aqueous cleavage of the Si-O bond of Si(OH)2-O in the ring Si(OH)2O(SiH2O)3 (a cluster model of SiO2) by two HF, 3 additional explicit water molecules, 1 M preassociated etchant, associative pathway; ωB97M-V/C-PCM//B3LYP-D4 (remark: this method missed its lab check; in ωB97M-V/SMD it lies below a neighboring minimum, so is no barrier from that side); ΔG of TS2 vs. separated reactants (H transfer, 25 °C): 32.5 kJ mol⁻¹
wet-chemical oxidation of the Si-Ge bond in SiGe (SiH(OH)2-GeH3 cluster) by F⁻-containing aqueous H2O2, 3 extra explicit H2O, preassociated etchant at 1 mol/L, multistep oxidation; ωB97M-V/SMD//B3LYP-D4 (remark: this method missed its lab check; in ωB97M-V/SMD it lies below a neighboring minimum, so is no barrier from that side); ΔG of TS2 vs. separated reactants (Si–Ge cleavage, 25 °C): 15.7 kJ mol⁻¹
HF-induced Ge–N bond rupture in the oxidized germanium nitride surface model GeF3-NHGe(OH)3 under aqueous conditions, plus 3 explicit H2O, etchant conc. 1 M, proceeding associatively; LC-ωPBE-D3(BJ)/SMD//B3LYP-D4 (remark: this method missed its lab check; in ωB97M-V/SMD it lies below a neighboring minimum, so is no barrier from that side); ΔG of TS2 vs. separated reactants (H transfer, 25 °C): 9.7 kJ mol⁻¹; ΔG‡ of TS3 (step with 2 H transfers) with respect to the separated reactants at 25 °C: 9.3 kJ mol⁻¹
reaction of H3O⁺(aq) with the InP model cluster In(OH)2(H2O)-PH2 that hydrolyzes the In–P bond, explicit solvation by 6 extra waters, 1 molar etchant, hydrolytic mechanism; ωB97M-V/C-PCM//B3LYP-D4 (remark: this method missed its lab check; no saddle was found, so a constrained structure stands in for it; includes the metal's uptake of water; the metal may hold too few waters); ΔG of TS2 vs. separated reactants (In–P cleavage, 25 °C): -16.7 kJ mol⁻¹